Compound & Space group & System & Theory & Conduction band minimum below the vacuum level [eV] & experiment \\
\hline
rubidium magnesium antimonide RbMgSb & P4/nmm & (100) slab, t$_{film}$ = 21.8 Å & LDA & 2.73 & - \\
Al$_2$O$_3$ (alumina) & P2$_1$/c & (001) slab, t$_{film}$ = 5.0 Å & BLYP & 2.74 & Al2O3 (phase not stated): electron affinity 1.35 eV \\
Pb2SnSTe2 & P3m1 & (11-20) surface, 6.6 Å film & r2SCAN & 3.90 & - \\
tetragonal barium molybdate(001) surface & - & t$_{film}$ = 12.6 Å & PBEsol & 2.98 & - \\
PbO2 & Pnnm & (100) surface, 12.5 Å film & r2SCAN & 7.48 & - \\
InBSb$_2$(11$\bar{2}$0) surface & P3m1 & t$_{film}$ = 8.1 Å & PBEsol & 4.34 & - \\
HfGeO$_4$ (hafnium germanate) & P$\bar{4}$2$_1$m & (100) slab, t$_{film}$ = 6.9 Å & TASK & 2.83 & - \\
CoAsS & Pca21 & (010) surface, 11.0 Å film & PBEsol & 4.66 & - \\